Computed values

With r²SCAN+rVV10, we obtain for atomic F adsorbed on amorphous HfO2 with 6.7 F per nm² (0.84 adsorbates per nm²) (remark: one small patch, and a learned potential made the glass; the surface is metastable, as it has a lower form) a shortest adsorbate–surface F–Hf distance of 1.93 Å.